Computed values

Formula; Symmetry; Case; Theory; Remark; Top optical phonon [cm-1]; measured
NbIr; #123; +1.6% isotropic strain within the (110) plane; PET-OMAD-S (machine-learned potential); without LO-TO splitting; 200; -
YNbO4; #13; P = 2.5 GPa; PBEsol; without LO-TO splitting; 800; YNbO4 (M fergusonite (monoclinic), C2/c) at ambient pressure: highest zone-centre phonon = 815 cm⁻¹ (powder, Raman-active modes only, Raman spectroscopy)